Si(110) with H termination away from the reaction site, reaction SiH3CH3(g) → SiH2CH3* + H* (dissociative adsorption; SiH2CH3 goes to the Ge atom and H to the Si atom) at two bonded surface atoms (bare Si and bare Ge), surface cell area 1.25 nm² | transition-state theory on rev-vdW-DF2//r2SCAN+rVV10 (remark: r2SCAN+rVV10 missed its lab check on barriers) | log rate (base 10, s⁻¹ per free site) with the gas at 1 Torr as the initial state, at 400 °C: 0.4 | log rate (base 10, s⁻¹ per free site) with the gas at 1 Torr as the initial state, at 600 °C: 0.7 | log rate (base 10, s⁻¹ per free site) with the gas at 1 Torr as the initial state, at 800 °C: 1.0 | log rate (base 10, s⁻¹ per free site) with the gas at 1 Torr as the initial state, at 1000 °C: 1.2 | lg(k/s⁻¹), adsorbed state → TS, at 400 °C: 8.5 | lg(k/s⁻¹), adsorbed state → TS, at 600 °C: 9.4